Calculated properties

trigonal ordered Si0.5Ge0.25Sn0.25 (space group #156) (uniaxially strained by +1.5% along [11-20]) was studied in GGA-PBE, where its E_strain equals 1.869 meV/atom and its longitudinal stress in uniaxial tension (+) or compression (−) equals 1.645 GPa.
rhombohedral neodymium oxyfluoride (-1.5% (0001) biaxial strain) was studied in CHGNet 0.3.0 (machine-learned potential), where its E_strain equals 3.589 meV/atom and its direction-averaged in-plane stress σip (positive for tension) equals -2.574 GPa.